Simulation summary

At the r2SCAN with HSE06 band edges level, Ga on In's site in Zn3InGaO6 (R3m) (in the growth that favours it most) shows a formation energy for E$_F$ in the middle of the band gap of 0.47 eV. At the r2SCAN level, a dilute Zr solute in D022 titanium trialuminide (remark: it replaces Ti; with a chemical potential of -1.72 eV for the replaced atom) shows a solution energy relative to the elemental solute of -1.80 eV. According to r2SCAN+U, a neutral Sr vacancy in SrV$_4$O$_9$ (P4/n, no. 85) (Sr-rich) has a net magnetic moment change Δμ of 2 μ_B. According to r2SCAN+U, the (100) surface of K2Mn(SO4)2·2H2O (P-1) (ending in O over O, O and H, from the bulk band edges) has a conduction band minimum below the vacuum level of 1.11 eV. At the r2SCAN+rVV10 level, Cu$_2$CrSe$_4$ (I-42m, no. 121) shows a calculated E$_g$ (monolayer) of 0.27 eV and a calculated lowest single-layer direct bandgap of 0.66 eV. According to r2SCAN+rVV10, AgIn$_3$As$_2$Te$_2$ (101) (P-4m2, no. 115) (In-terminated, with As and In beneath) has a work function of 3.92 eV. According to r2SCAN, LaRu$_2$Si$_2$ (101) (I4/mmm, no. 139) (Si-terminated, with Ru beneath) has a surface formation energy of 2.11 J m⁻². According to DD-RSH-CAM, an As-on-O antisite in ZrCuSiAs-type LaZnAsO has a (+1/−1) level relative to the valence band maximum of 0.75 eV and a (+1/−1) level's depth below the conduction band minimum of 0.82 eV. At the r2SCAN with HSE06 band edges level, Sc substituting for Mg in perovskite potassium trifluoromagnesate (Pm-3m, no. 221) shows a number of unpaired spins in charge state +1 of 0.00 and a number of unpaired spins in charge state 0 of 1. At the HSE06 level, NiV$_2$Se$_4$ (P-3m1, no. 164) shows a calculated E$_g$ (monolayer) of 1.33 eV. At the HSE06 level, SrTe$_3$O$_8$ (110) (P4$_2$/m, no. 84) (terminated by half a plane of Sr, with O beneath, from the bulk band edges) shows an E$_{vac}$ − E$_{VBM}$ of 5.69 eV. At the r2SCAN+rVV10 level, C$_2$H$_4$LiO$_5$P (001) (P2$_1$/c, no. 14) (H-terminated, with H (out of HO), O (out of HO), H, C, half a plane of O, P, half a plane of O, C, H (out of HO), O (out of HO), LiO and H beneath) shows a surface formation energy of 0.52 J m⁻². At the r2SCAN level, the (010) surface of Ba4MgSi2N6 (Fddd) (ending in N over Ba4MgSi2N4) shows an outward displacement of the outermost N atoms relative to the slab centre of -0.28 angstrom. According to r2SCAN, Hf$_3$TaC$_4$ (R-3m, no. 166) has a formation energy of -1.01 eV atom⁻¹. According to HSE06, a native O interstitial in lithium metagermanate (Cmc2$_1$, no. 36) (remark: further charges may be stable) has a (+2/+1) level relative to the valence band maximum of 0.51 eV, a (+2/+1) level's depth below the conduction band minimum of 5.16 eV, a (+1/0) level relative to the valence band maximum of 1.19 eV, a donor ionization energy (+1/0) of 4.48 eV, a (0/−2) level relative to the valence band maximum of 3.47 eV and a (0/−2) level's depth below the conduction band minimum of 2.20 eV. At the r2SCAN level, the (001) surface of Hf3Mn2Ga6 (Pmmn) (ending in Ga over Ga and 4 Mn) shows a work function of 4.55 eV.